DFT results

[ωB97X-D3(BJ)] formation of MoH(CH2CHCHCH2)2(OH) from Mo(CH2CHCHCH2)2 and H2O by gas-phase oxidative addition: Mo Hirshfeld charge (product) = 0.57 e